r²SCAN+rVV10 predicts that a rearranged form of bare β-Si3N4(0001), after replacing 2.7 N per nm² by 3 Cl each (1.50 nm² cell) (remark: a rebuilt layer, which a real surface needn't reach; from a provisional projection) has an ICOHP before modification, averaged over the intact back bonds between N and lifted surface Si bound to 3 added Cl of -5.83 eV and a mean ICOHP after surface treatment for the intact silicon–nitrogen back bonds of a lifted surface Si attached to 3 added Cl of -7.71 eV.